Mo diffusion along the Ir(111)/Ti-terminated TiN(111) coincidence interface, commensurate 16:13 interface supercell, rotated 13.9°, TiN strained 0.8%/0.8%; RPBE (remark: the same calculation in r2SCAN missed its lab check; an idealized interface; metastable, as the host can rebuild around the defect); [-101] diffusion activation energy, migration plus any defect formation 3.92 eV; [1-21] diffusion activation energy, migration plus any defect formation 3.92 eV; change in diffusion activation energy from bulk to boundary (direction of lowest activation energy) -0.46 eV; ΔQ + E_seg for the direction of lowest activation energy, with ΔQ = Qgb − Q_bulk -0.27 eV
gas-phase formation of SiI4 and HBr from SiBrI3 and HI by protonolysis; ωB97X-D3(BJ); entropy of activation at 298 K with respect to the free reactants (singlet channel, 1 bar standard state) -143.8 J/(mol K); ZPE(TS) − ΣZPE(isolated reactants) for the singlet path -1.4 kJ mol⁻¹